{"compound": "hexagonal boron nitride co-doped with carbon at the B(1,2) and N(0,1) sites, oxygen at the N(0,2) site and beryllium at the B(1,1) site under an applied strain of (−0.5, 0)%", "method": "HSE06", "zero-phonon line energy [eV]": 3.632, "Huang–Rhys parameter S": 1.49, "Stark dipole Δμ [D]": 3.43, "T1 energy above the ground state [eV]": 3.03}
{"compound": "NV⁻ center in 3C-SiC under (+0.3, +0.3, +2)% strain", "method": "ΔSCF r²SCAN", "zero-phonon line energy [eV]": 1.030}